N12-SX predicts that BaSr(110) (I41/amd) (10.1 Å film) has an electronic DOS in a window of about ±0.2 eV centered on the Fermi energy of 0.944 states/eV per atom.

TM gives a (100) film of PdPb2 (about 14 Å thick) (remark: doubtful) an electronic DOS in a window of about ±0.2 eV centered on the Fermi energy of 0.542 states/eV per atom.

DFT-PBEsol gives La3Sb2S(10-10) (P-3m1) (15.3 Å film) an electronic DOS in a window of about ±0.2 eV centered on the Fermi energy of 0.453 states/eV per atom.

vdW-DF-C09 gives palladium(311) (10.5 Å film) an electronic DOS in a window of about ±0.2 eV centered on the Fermi energy of 2.225 states/eV per atom.

DFT (LDA) predicts that SnGe3(010) (Imm2) (6.8 Å film, hydrogen-capped) has an electronic DOS in a window of about ±0.2 eV centered on the Fermi energy of 0.030 states/eV per atom.

r2SCAN+D3(BJ)-ATM predicts that Ag9Cu(110) (C2/m) (11.2 Å film) has an electronic DOS in a window of about ±0.2 eV centered on the Fermi energy of 0.293 states/eV per atom.

hybrid DFT (HSE06) gives Hf2CoGe2 (P4/mbm) an electronic DOS in a window of about ±0.2 eV centered on the Fermi energy of 0.362 states/eV per atom.

DFT-PBEsol predicts that Ag3Cu(101) (P4/nmm) (8.4 Å film) has an electronic DOS in a window of about ±0.2 eV centered on the Fermi energy of 0.361 states/eV per atom.